DFT results

Formula  System  Functional  Remark  Lasting energy change (of the relaxed slab holding the Ar and whatever left it, at rest, over the untouched slab and the free projectile) [eV]
fluorine-terminated silicon (100) in the 2×1 reconstruction (one F at each end of every dimer)  one impact of a neutral 25 eV Ar atom, incident along the normal, on a line that passes 1.31 Å from Si 2.5 Å below the top and 0.63 Å from Si 3.9 Å below the top, slab at 0 K  RPBE on r2SCAN geometries  not checked against measurements; one trajectory, not a mean  5.12